Simulation summary

At the r2SCAN+rVV10 level, the band of the O-H stretch of hydrogen-bonded OH bonded to Si (the higher in wavenumber of 2 such; one mode per cell) at the reacting site before the step O-H* + O-SiCl3* → (O)2SiCl2* + HCl (earlier: SiCl4 binds at O-H and loses Cl as HCl) on SiO2 (amorphous, surface OH: 4.1 nm⁻²) (1.5 nm² cell) (remark: not checked against measurements; one small patch, and a learned potential made the glass) shows an integrated IR absorption intensity per cell, polarised along the surface normal of 32 km/mol.
According to rev-vdW-DF2, the band of the rock of BH2 bonded to two Si (mixed with the twist of BH2 bonded to two Si; one mode per cell) at the reacting site after the step B2H6(g) → BH3* + BH3(g) (at the two atoms of one dimer (bare Si and bare Si)) on H/Si(001)-(2×1) (fully covered apart from the reacting sites) (2.4 nm² cell) (remark: not checked against measurements; the product may have lower forms) has an integrated IR absorption intensity per cell, polarised along the surface normal of 0.0 km/mol.
According to PBEsol, the band of the O-H stretch of hydrogen-bonded OH bonded to two Hf (the 2nd highest in wavenumber of 3 such; one mode per cell) at the reacting site after the step (O)2HfCl2* + H2O → (O)2HfCl(OH)* + HCl (earlier: HfCl4 binds at O-H and loses Cl as HCl, then the grafted group loses Cl as HCl to another O-H) on OH-covered monoclinic HfO2(-111) (2.3 terminal OH nm⁻², 2.3 bridging OH nm⁻²) (1.3 nm² cell) (remark: not checked against measurements; the product may have lower forms; rough, from few k-points) has an IR intensity per cell summed over both in-plane directions of 2100 km/mol.
At the rev-vdW-DF2 level, the band of the skeletal bend at N bonded to two C and Hf (mixed with the skeletal bend at Hf bonded to five N; 3 modes per cell) at the reacting site after the step N-H* + Hf(NEtMe)4 → N-Hf(NEtMe)3* + HNEtMe on β-Si3N4(0001) with 6.0 NH2 and 6.0 NH per nm² (1.5 nm² cell) (remark: not checked against measurements; the product may have lower forms) shows an integrated IR absorption intensity per cell, polarised along the surface normal of 2.3 km/mol.
At the rev-vdW-DF2 level, the band of the twist of NH2 bonded to Al and Hf (mixed with the wag of NH2 bonded to Al and Hf; one mode per cell) at the reacting site after the step N-H* + Hf(NMe2)4 → N-Hf(NMe2)3* + HNMe2 on AlN(10-10) surface with each top-layer Al capped by one NH2 and each top-layer N by one H (0.9 nm² cell) (remark: not checked against measurements; the product may have lower forms) shows an integrated IR absorption intensity per cell, polarised along the surface normal of 18 km/mol.
At the rev-vdW-DF2 level, the band of the bend of CH bonded to two C and Hf (the 2nd highest in wavenumber of 8 such; one mode per cell) at the reacting site after the step O-H* + Hf(MeCp)2Me(OMe) → O-Hf(MeCp)2(OMe)* + CH4 on hydroxylated α-Al2O3(0001) (15.3 bridging OH/nm²) (1.4 nm² cell) (remark: not checked against measurements; the product may have lower forms) shows an integrated IR absorption intensity per cell, polarised along the surface normal of 0.2 km/mol.
At the r2SCAN+rVV10 level, the band of the symmetric Si-Cl stretch of Cl bonded to Si (mixed with the Si-Si stretch of SiH bonded to two Cl and Si; one mode per cell) at the reacting site after the step SiH2Cl2(g) → SiHCl2* + H* (at the two atoms of one dimer (bare Si and bare Si)) on clean Si0.75Ge0.25(001)-2×1 (2.4 nm² cell) (remark: not checked against measurements; this method's intensities are noisy on Si and Ge, and weak ones by twofold or more; the product may have lower forms) shows an integrated IR absorption intensity per cell, polarised along the surface normal of 24 km/mol.
At the r2SCAN+rVV10 level, the band of the symmetric Si-H stretch of SiH2 bonded to two Si (one mode per cell) at the reacting site after the step Si2H6(g) → Si2H5* + H* (at the two atoms of one dimer (bare Si and bare Si)) on clean Si0.25Ge0.75(001)-2×1 (2.5 nm² cell) (remark: not checked against measurements; this method's intensities are noisy on Si and Ge, and weak ones by twofold or more; the product may have lower forms) shows an integrated IR absorption intensity per cell, polarised along the surface normal of 23 km/mol.